Simulation summary

| Crystal | Symmetry | Theory | Remark | Formation energy [eV per atom] |
|---|---|---|---|---|
| Cd$_{3}$Mg$_{2}$S$_{4}$Te | R3m, no. 160 | r2SCAN | - | -1.01 |
| Ag$_{8}$Mn | I4/mmm, no. 139 | LDA | not the ground state; doubtful: it includes the strain energy of another functional's geometry | 0.17 |
| Pt$_{2}$Zr$_{2}$GeSi | R3m, no. 160 | WC | doubtful: it includes the strain energy of another functional's geometry | -1.04 |
| Mo$_{2}$NbTi | Pm, no. 6 | PET-OMat-S (machine-learned potential) | - | -0.07 |
| AgNaTe | P4/nmm, no. 129 | PET-OMAD-S (machine-learned potential) | - | -0.51 |
| Bi$_{2}$AgLa | P4/nmm, no. 129 | r2SCAN+SOC | - | -0.67 |
| BaCsBr$_{3}$ | I4/mcm, no. 140 | HSE06 | - | -2.27 |
| Ti$_{2}$InTlO$_{7}$ | C2, no. 5 | N12 | doubtful: it includes the strain energy of another functional's geometry | -2.12 |
| Al$_{5}$Rh$_{4}$Ru | P4/mmm, no. 123 | SevenNet-0 (machine-learned potential) | - | -1.05 |
| AgGaO2 | I-42d | HSE06 | - | -1.24 |
| ordered SnSe$_{0.8}$Te$_{0.2}$ | Immm, no. 71 | rev-vdW-DF2 | - | -0.44 |
| Mo$_{2}$Ta$_{2}$GeSi | P4mm, no. 99 | SevenNet-0 (machine-learned potential) | - | -0.46 |
| PdMoTiHf | P4mm, no. 99 | HSE06 | - | -0.47 |
| Al$_{2}$Re$_{3}$Si$_{4}$ | C2, no. 5 | TM | doubtful: it includes the strain energy of another functional's geometry | -0.46 |
| Sc$_{3}$Sb$_{2}$ | R$\bar{3}$m, no. 166 | PBEsol | - | -0.70 |
| K$_{2}$PF$_{5}$ | I4mm, no. 107 | r2SCAN+D3(BJ) | - | -2.72 |
| PbAg2Se2 | I4/mmm | LDA | - | -0.15 |
| Au$_{2}$N$_{2}$C$_{2}$SO | Pm, no. 6 | optPBE-vdW | - | 0.02 |
| As$_{4}$SeS$_{3}$Cl$_{4}$ | Cm, no. 8 | rSCAN | doubtful: it includes the strain energy of another functional's geometry | -0.41 |
| Ag4Ti2S2Te3Se | P1 | LDA | - | -0.46 |
| Al$_{2}$CuCo | Imm2, no. 44 | HSE06 | - | -0.19 |
| Fe$_{6}$BSi$_{2}$ | P$\bar{6}$2m, no. 189 | r2SCAN-L | doubtful: it includes the strain energy of another functional's geometry | -0.28 |
| Cd$_{2}$ZnMgS$_{3}$Se | Cm, no. 8 | r2SCAN | - | -1.04 |
| Mg$_{4}$Na$_{2}$Cs$_{2}$Sb$_{3}$As | I4mm, no. 107 | r2SCAN | - | -0.69 |